r²SCAN on r²SCAN+rVV10 geometries predicts that a C atom (bonded to 3 H and C) of intact adsorbed EtOH on bare Ge(100), with buckled dimers (p(2×2)) (coverage 0.78 per nm²) has a ground-state Bader charge of C of 0.07 e, a Bader atomic charge q(C) in the core-hole final state, hole charge counted of -1.14 e and a Bader electrons gained by the adsorbate upon core-hole creation (overestimates the charge transfer) of 0.15.

r²SCAN gives interstitial O in amorphous Ga-Zn oxide (Ga:Zn = 5:1) (at a site where it rests at charge 0 as a peroxide ion, with O bonded to Ga at 1.82 Å, and O bonded to Zn at 1.92 Å, Ga at 1.92 Å, Fermi level at the conduction band minimum, against ½O2) (remark: a learned potential made the glass; not checked against measurements, and a related check on crystals missed; a single hole may be bound too weakly; one site in one model) a formation energy of the defect in the -1 charge state of -0.40 eV.

r²SCAN+rVV10 gives the reaction MoCl5 → MoCl4* + Cl* at a full inhibitor layer of N,N-dimethylaniline (bound by PhNMe2 → C8H10N* + ½ H2; 2.0 per nm²) on clean (110) surface of molybdenum (A = 1.54 nm² per cell) (remark: not checked against measurements) a ΔE_rxn (separated reactants → adsorbed products) of -3.00 eV.

RPBE//r²SCAN+rVV10 gives the etch step (*Si)3Si• + CF4(g) → (*Si)3SiF + CF3(g) (the dangling bond taking F from CF4) on H-terminated Si(111) (one H per surface Si atom) (simulation cell of 1.15 nm²) (remark: not checked against measurements) an energy of adsorption before reaction (negative = favourable) of 0.08 eV, a reaction energy from separated reactants to separated products of -0.30 eV, a ΔE (separated reactants → adsorbed products) of -0.18 eV and an energy required to desorb the volatile reaction product of -0.12 eV.

ωB97M-V/SMD//B3LYP-D4 with no outer waters gives [Hf(C2H4NO2)2(OH)2(H2O)] in aqueous solution (pentagonal bipyramidal, singlet, ligand bound by 2 amine N and 2 carboxyl O; ligand, in any protonation state: glycinate) a smallest Hf–O_carboxyl WBI of 0.45, a maximum Hf–O(carboxyl) Wiberg bond index (WBI) of 0.49, a lowest Wiberg bond order from Hf to the ligand's amine N of 0.35, a highest Wiberg bond order from Hf to the ligand's amine N of 0.39, a lowest Wiberg index between hafnium and a hydroxo ligand of 0.83 and a max. WBI(Hf–OH) of 0.84.

r²SCAN gives F at the Σ11 (113)[1-10] symmetric tilt grain boundary in fcc Ir (most stable site, one solute atom per 0.86 nm²) a nearest Ir neighbour distance from the F solute of 2.04 Å, a net Bader charge of the F solute of -0.65 e and a volume of the Voronoi polyhedron around the F solute of 15.1 Å3.

RPBE ΔSCF on r²SCAN+rVV10 geometries predicts that a surface Ni atom (bonded to 4 Si, and to S of the adsorbate; level with the adsorbate-free surface's top heavy atom) beside adsorbed atomic S on NiSi(010) (clean surface, Pnma indexing, b = shortest axis) (surface coverage 0.89 nm⁻²) (remark: its lab check passed, but had no case like this; the thin slab distorts; the surface is metastable, as it has a lower form; a bond of the surface opens) has a Ni 2p3/2 core-level shift with respect to the substrate line of -0.71 eV.

transition-state theory on RPBE//r²SCAN+rVV10 gives the etch step (*Ge)2(*GeH)SiH + HF(g) → (*Ge)(*GeH)SiHF + *GeH (HF breaking the Si-Ge back bond) on H-covered Si0.5Ge0.5(100) surface (2×1, 1 H on each dimer atom) (central Si with r(Si–H) = 1.49 Å and r(Si–Ge) = 2.38, 2.39, 2.45 Å before reaction, scissile bond 2.39 Å, A_cell = 1.22 nm²) (remark: r2SCAN+rVV10 missed its lab check on barriers; one random arrangement of the alloy) a base-10 logarithm of the reaction rate in s⁻¹ per unoccupied site, starting from the gaseous reactant at 1 Torr and 25 °C of -22.9, a base-10 logarithm of the reaction rate in s⁻¹ per unoccupied site, starting from the gaseous reactant at 1 Torr and 250 °C of -11.7 and a base-10 logarithm of the reaction rate in s⁻¹ per unoccupied site, starting from the gaseous reactant at 1 Torr and 600 °C of -5.6.

rev-vdW-DF2//r²SCAN+rVV10 predicts that the reaction O-H* + Ru(EtCp)2 → O-Ru(EtCp)* + EtCpH (Ru(EtCp)2 = bis(ethylcyclopentadienyl)ruthenium) at a full inhibitor layer of ethanol (bound by EtOH + OH* → C2H5O* + H2O; 5.9 per nm²), less one molecule per cell, on amorphous HfO2 surface bearing 6.7 OH groups per nm² (A = 1.19 nm² per cell) (remark: not checked against measurements; an unconfirmed saddle; one patch of a glass that a learned potential made) has an apparent activation energy relative to the separated reactants of 1.88 eV, a transition-state energy relative to the adsorbed state of 2.67 eV and a change in transition-state energy due to the inhibitor (inhibited − uninhibited, most favorable site on each) of 1.07 eV.

rev-vdW-DF2 predicts that cyclo[CH(SiI3)CHCHCHCH] adsorbed on Si-terminated hexagonal MoSi2(10-11) has a smallest bond length between C of the adsorbate and Si of the surface of 1.94 Å, a largest I-Si bond length inside the adsorbate of 2.49 Å, a d_Si–C of the adsorbed species of 1.89 Å and a maximum C-C bond length within the adsorbate of 1.56 Å.

r²SCAN+rVV10 predicts that PH3 adsorbed on dried amorphous SiO2 surface exposing strained Si sites (free OH density 1.4 nm⁻²) (A = 1.45 nm² per cell) (remark: one patch of a glass that a learned potential made; the slab has a lower form) has a shortest adsorbate–surface P–Si distance (P of the adsorbate, Si of the surface) of 2.35 Å and a q_Bader of the adsorbed molecule of 0.10 e.

HSE06 on r²SCAN+rVV10 geometries gives magnesium-doped HfO2 in the polar Pca2_1 phase, Mg on 6.25% of cation sites with compensating V_O on 3.12% of O sites (stress-free, single Hf30Mg2O62 special quasirandom structure, collective polarization reversal through the Pbcm intermediate with oxygen crossing the cation planes) a calculated bandgap energy (at the transition state) of 5.0 eV.

r²SCAN+rVV10 predicts that an M-phase (P21/c) ZrO2 (111) film with 2 layers of metal ions and vacuum on both sides (4 O removed per 49 Å² of each surface, with 2 F added in place of each) (remark: not checked against measurements) has a mean surface M–(μ_3-O) bond distance of 2.09 Å, a mean Bader charge qB of μ_3-O at the surface of -1.29 e, a mean surface M–(μ_4-O) bond distance of 2.23 Å and a mean Bader charge qB of μ_4-O at the surface of -1.35 e.

CCSD(T)//ωB97X-D3(BJ) predicts that the gas-phase dissociation BMe(OMe) → BMe + OCH3 (remark: not checked against measurements) has a bond cleavage energy at 0 K of 4.60 eV.

PBEsol (partly with r²SCAN force constants) + T-matrix and Boltzmann transport predicts that Pt_C in 4H-SiC in P6_3mc, hexagonal (4H, C(k) site, q = +2, defect concentration 1×10²⁰ cm⁻³, free-carrier scattering neglected, directionally averaged) (remark: the same calculation in r2SCAN missed its lab check on dopants that give free carriers; the defect's scattering is probably a little low; from a small supercell, whose images affect the defect strongly) has a phonon thermal conductivity degradation (T = 300 K) of 74 % and an excess thermal resistivity at 300 K of 6.9 m K/kW.

transition-state theory on rev-vdW-DF2//r²SCAN+rVV10 gives the reaction HfCp(NMe2)3 → C11H22HfN3* + H* (by C-H scission; HfCp(NMe2)3 = (cyclopentadienyl)tris(dimethylamido)hafnium) at a full inhibitor layer of hexafluoroacetylacetone (enol) (bound by Hhfac → C5HO2F6* + ½ H2; 2.5 per nm²) on bare Ru(0001) (1.57 nm² cell, gas at 10 Pa) (remark: not checked against measurements; a product has no bond to the surface, and might desorb; an unconfirmed saddle; assumes that the H is carried off; the inhibitors move aside, over an unknown barrier; with estimated vibrations) a log10 of the net rate per site in s⁻¹ at 150 °C, ignoring competing reactions of -6.4, a log10 of the net rate per site in s⁻¹ at 250 °C, ignoring competing reactions of -6.5 and a log10 of the net rate per site in s⁻¹ at 350 °C, ignoring competing reactions of -6.6.

r²SCAN predicts that an extra Cl atom in amorphous Ta2N (mean over cells) (remark: not checked against measurements; the glass itself settled at a site, which makes this unsure; a most stable site has a host atom moved to another place, and a lower one may have been missed; a cell of the glass isn't fully settled; a learned potential made the glass) has a zero-point correction to the solution energy at the most stable site (from Cl2 gas) of 0.03 eV.

r²SCAN gives Ca_Al in corundum (Al2O3) (M_tot = 2 μ_B at q = +1, M_tot = 1 μ_B at q = 0) (remark: such energies were too low in their lab check) a classical (Franck-Condon) emission energy for radiative electron capture at charge +1 of 6.40 eV and a vertical hole photoionization energy of the defect in charge state +1 of 0.75 eV.

rev-vdW-DF2 gives atomic I adlayer on Al-terminated Al3Ta(110) (in-plane cell area 1.4 nm²) (remark: not checked against measurements) a mean formation energy per adsorbate at 6.5 per nm², against I2(g) of -1.43 eV.

HSE06 at r²SCAN's lattice predicts that an O_N-O_N pair in beta-Si3N4 (charge 0, C1 symmetry, local vibrational mode: the only one, an asymmetric Si-O-Si stretch) (remark: the structure may be metastable in r2SCAN; may lie within the host's longitudinal optical band) has a harmonic wavenumber of 1166 cm^-1.

PBE0-D3(BJ) predicts that gaseous [Be(NMe2)2]2 has a shortest centre–ligand Be–N bond length of 1.530 Å, a longest center-to-ligand Be-N distance of 1.693 Å, an intrinsic atomic orbital charge on the central Be of 1.55 e, a QTAIM charge on the central Be of 1.69 e and a separation of the two central atoms of 2.205 Å.

r²SCAN predicts that InP (F-43m) with Si on 1.56% of the In sites (3.1×10²⁰ cm⁻³) (periodic array of neutral dopants, at the undoped r2SCAN+rVV10 lattice, no spin-orbit coupling) (remark: not checked against measurements) has a VBM shift upon doping, with host-core alignment of -0.025 eV, a spectral weight retained by the valence band edge of 97 %, a Si contribution to the valence band maximum of 0.1 %, a shift of the conduction band minimum on doping, referenced to the host atomic cores of -0.077 eV, a Bloch character retained by the conduction band edge of 94 % and a CBM weight on Si of 1.8 %.

r²SCAN gives a Ga atom (bonded to 4 O at 1.80 to 1.90 Å) in amorphous InGaZnO4 of low density (4.75 g/cm³) (defect-free, quenched sample 2) (remark: such values missed their lab check; a learned potential made the glass) a nuclear quadrupole coupling constant C_Q of ⁷¹Ga of 20.0 MHz and an EFG tensor asymmetry of 0.69.

rev-vdW-DF2 gives the reaction HMe-amd* → Me-amd* + H* on Si-terminated MnP-type RhSi(011) (axes b < a < c) (HMe-amd: N,N'-dimethylacetamidine, Me-amd: N,N'-dimethylacetamidinate) a length of the breaking N-H bond in the transition state of 1.44 Å, a TS imaginary mode frequency with a frozen slab (absolute value) of 1037 cm^-1, a Bader charge on the adsorbate in the transition state (net) of -0.39 e and a zero-point vibrational energy correction to the forward reaction barrier of -0.19 eV.

r²SCAN gives a Zn atom (bonded to 4 O; 3.82 Å from the defect) at interstitial H (charge -1; as a hydroxyl; nearest metals Zn at 2.2 Å, In at 2.5 Å, In at 2.6 Å, Ga at 2.7 Å and Zn at 2.7 Å) in amorphous oxide with a metal composition of In:Ga:Zn = 2:2:1 (remark: such values missed their lab check; a learned potential made the glass; metals trap two of the electrons, and in HSE06 such forms are almost never as stable as charge +1; includes a lasting rearrangement of the glass) a ⁶⁷Zn quadrupole coupling constant (C_Q) of -20.4 MHz and an EFG tensor asymmetry of 0.26.

HSE06 gives O vacancy decorated with 2 H atoms near the (001) interface of monoclinic HfO2 on amorphous SiO2 (0.5 Å inside the m-HfO2 layer, measured from interface 2) (remark: one site in one model; the passivant doesn't stay bonded at the defect; a nearby site is lower; a lower state of another sort isn't counted; includes a wider rearrangement of the stack; this method missed its lab check) a +4/+2 transition energy with respect to the valence-band top of monoclinic HfO2 of 2.17 eV.

PBE0-D3(BJ) gives the gas-phase reaction InMe2(NHMe) → InMe2 + NHMe (remark: not checked against measurements) a ΔH_diss(298 K) of the bond of 273.6 kJ mol⁻¹ and a ΔS_rxn at 298 K and 1 bar of 172 J/(mol K).

RPBE + transition-state theory with a kT/h prefactor gives a regular Zn-O bond near the interface of amorphous SiO2 on amorphous InGaZnO4 (model 2) (0.1 Å into the amorphous SiO2 from interface 1, total charge 0, reaction: Zn-O + HF → Zn-F + H-O) (remark: one path at one site in one model; may include a change elsewhere in the stack; not checked against measurements) a lg(kf/s⁻¹), ZPE-corrected, at 125 °C of 7.6, a lg(kf/s⁻¹), ZPE-corrected, at 400 °C of 10.0, a base-10 logarithm of the reverse rate constant (s⁻¹) including zero-point energy at 125 °C of 1.3 and a base-10 logarithm of the reverse rate constant (s⁻¹) including zero-point energy at 400 °C of 6.3.

r²SCAN + T-matrix and Boltzmann transport gives Mg_Ga in GaN (charge -1, defect conc. 1E20 cm-3, w/o free-carrier scattering) (remark: this method missed its lab check on dopants that give free carriers; the defect's scattering is probably a little low) a mode-averaged phonon-defect scattering rate at ν = 1 THz of 0.036 ns⁻¹, a mode-averaged phonon-defect scattering rate at ν = 1.5 THz of 0.17 ns⁻¹, a mode-averaged phonon-defect scattering rate at ν = 2 THz of 0.52 ns⁻¹, a mode-averaged phonon-defect scattering rate at ν = 3 THz of 2.5 ns⁻¹, a mode-averaged phonon-defect scattering rate at ν = 4 THz of 7.9 ns⁻¹ and a mode-averaged phonon-defect scattering rate at ν = 6 THz of 35 ns⁻¹.

PW6B95-D3(BJ)//ωB97X-D3(BJ) gives the gas-phase reaction HfCpCl3 + Si(NH2)(OSiH3)3 → Hf(NH2)CpCl2 + SiCl(OSiH3)3 (second reactant: a molecular model of an amino group on oxide; surface modeled: silicon oxynitride) (remark: not checked against measurements; the saddle lies below the separated products; another of the model's groups binds in the highest saddle, which may lie too low) an activation enthalpy ΔH‡ at 298 K for the singlet pathway from isolated reactants of 6.6 kJ mol⁻¹.

r²SCAN-D4//PBE0-D3(BJ) gives the gas-phase reaction SiH3(nPr) → SiH2 + C3H8 (remark: the same calculation in ωB97M-V missed its lab check) an enthalpy of activation, ΔH‡, at T = 298 K for one step of 271.9 kJ mol⁻¹.

transition-state theory on optB88-vdW//r²SCAN+rVV10 predicts that MoCl5 adsorbed on a full inhibitor layer of 3-hexyne (bound by hexyne → C6H9* + ½ H2; 3.4 per nm²) on clean (110) surface of tungsten (A = 1.48 nm² per cell) (remark: not checked against measurements; each molecule is taken to wait as the bound ion; the adsorbed precursor is ionized, so this holds only at about one per cell; with estimated vibrations) has an Arrhenius activation energy of molecular desorption at 400 °C of 1.32 eV, a log10 of the rate constant for non-dissociative desorption in s⁻¹ at 250 °C of 4.1, a log10 of the rate constant for non-dissociative desorption in s⁻¹ at 400 °C of 6.9 and a log10 of the rate constant for non-dissociative desorption in s⁻¹ at 550 °C of 8.7.